Calculated properties

- VNi3, (10-10) film, about 8 Å thick, with Cu for the outermost Ni: PBEsol ⟨d_NN⟩ 2.379 angstrom, z_max − z_min of the atomic positions 7.076 angstrom, first-neighbor distance from a substitutional site to the film's host atoms 2.460 angstrom
- AuRbS2Se(110) (space group #15), t_film = 10.9 Å: r2SCAN ⟨d_NN⟩ 2.472 angstrom, height difference between the highest and lowest nuclei in the film 10.11 angstrom, shortest nearest-neighbor distance 2.223 angstrom
- FrTl2Cl3 (space group I4/mmm), (100) surface, 7.0 Å film: HSE06 ⟨d_NN⟩ 3.218 angstrom, height difference between the highest and lowest nuclei in the film 4.874 angstrom, shortest nearest-neighbor distance 3.103 angstrom
- Ge2LaMgRh(100) (space group #119), t_film = 10.4 Å: r2SCAN ⟨d_NN⟩ 2.645 angstrom, height difference between the highest and lowest nuclei in the film 8.769 angstrom, shortest nearest-neighbor distance 2.452 angstrom